We ran DFT (r2SCAN) on Hf3Ru2Pd (space group P4/mmm) and found that its product of resistivity and electron mean free path along the c direction is 9.561 10⁻¹⁶ Ω m².
When Ba<sub>4</sub>AsSe<sub>2</sub>Cl (space group P2/m) is calculated with DFT (LDA), the lowest zone-centre optic mode frequency (negative when imaginary) is 48.90 1/cm.
When Mg<sub>2</sub>AgGaTe<sub>4</sub> (space group I-42m) is calculated with PET-OMAD-S (machine-learned potential) (remark: without LO-TO splitting), the top zone-centre optical mode is 257 1/cm.
We ran DFT (LDA) on HfRu<sub>2</sub>P<sub>2</sub> (space group I4/mmm) and found that its electronic density of states near the Fermi level (within about 0.2 eV) is 0.347 states/eV per atom.
We ran DFT (PBEsol) on Sn<sub>4</sub>AsI<sub>5</sub> (space group C2/m) and found that its cell volume per atom is 35.9 Å3/atom.
When Ta<sub>3</sub>In (space group P4/mmm) (+0.8% uniaxial strain along [001]) is calculated with DFT (PBEsol), the bulk resistivity × MFP, basal plane is 13.67 10⁻¹⁶ Ω m², the product of resistivity and electron mean free path along the c direction is 28.55 10⁻¹⁶ Ω m², the E<sub>strain</sub> is 0.445 meV atom⁻¹ and the σ<sub>uniaxial</sub> (tensile > 0) is 1.073 GPa.
When SrPbMgO2ICl (space group Cm) is calculated with optB88-vdW, the harmonic mean of the directional hole effective masses is 1.130 mₑ.
We ran DFT (PBEsol) on VMo<sub>2</sub>W<sub>3</sub> (space group P4/mmm) (remark: without LO-TO splitting) and found that its top zone-centre optical mode is 320 1/cm.
We ran r2SCANh on magnesium iodide (MgI<sub>2</sub>) (space group P6<sub>3</sub>mc) and found that its theoretical smallest valence-to-conduction band gap at the same k-point is 5.023 eV.
We ran DFT (PBEsol) on FeCuN (space group P4/nmm) (at 12 GPa) (remark: without LO-TO splitting) and found that its top zone-centre optical mode is 478 1/cm.
We ran PET-MAD-S 1.6 (machine-learned potential) on FrCu<sub>3</sub>S<sub>2</sub> (space group P-3m1) (remark: doubtful: it relaxed to a cell whose proportions differ from the given one's by over 8%) and found that its c<sub>44</sub> is 11.13 GPa, its Poisson's ratio (Voigt–Reuss–Hill average) is 0.289, its polycrystalline P-wave velocity is 2.096 km s⁻¹, its S-wave velocity of the polycrystalline material is 1.142 km s⁻¹ and its θ<sub>D</sub> from the mean sound velocity is 124.0 K.
We ran SevenNet-0 (machine-learned potential) on NaBiSn2O6 (space group R3) and found that its E<sub>f</sub> is -1.58 eV atom⁻¹.
We ran HSE03 on Ti4Ta4SiGe3 (space group Amm2) (+2.4% biaxial strain in the (100) plane) and found that its cell volume per atom is 17.5 Å3/atom.
We ran DFT (r2SCAN) on BaSrCuSb<sub>2</sub> (space group Cmc2<sub>1</sub>) and found that its cell volume per atom is 33.1 Å3/atom.
When TaTiSi<sub>4</sub> (space group Amm2) is calculated with DFT (r2SCAN), the electron-phonon coupling constant λ is 0.524 and the conduction-electron mean free path at 300 K is 4.892 nm.
We ran DFT (PBEsol) on LaIn4AgS8 (space group R3m) and found that its E<sub>f</sub> is -0.78 eV atom⁻¹.